formula; case; functional; remark; binding energy (positive if bound) relative to interstitial H 4.3 Å into the amorphous Si3N4 (Fermi level at the VBM of Si) [eV]; binding energy (positive if bound) relative to interstitial H 4.3 Å into the amorphous Si3N4 (Fermi level at mid-gap of Si) [eV]; binding energy (positive if bound) relative to interstitial H 4.3 Å into the amorphous Si3N4 (Fermi level at the CBM of Si) [eV]
an N dangling bond (backed by two Si) with added H near the interface of Si3N4 on Si(001); 4.4 Å into the amorphous Si3N4 from interface 1; HSE06; "one site in one model; a lower structure may be missing; not checked against measurements"; 1.63; 1.63; 1.63